PBEsol predicts that C$_2$TiZr$_2$ [#71] (remark: without LO-TO splitting) has a highest-frequency Γ mode without LO–TO splitting of 613 cm⁻¹.
rVV10 gives C$_{18}$H$_{12}$ClN$_3$O$_3$ [#2] (P = 2 GPa) (remark: without LO-TO splitting) a highest-frequency Γ mode without LO–TO splitting of 3211 cm⁻¹.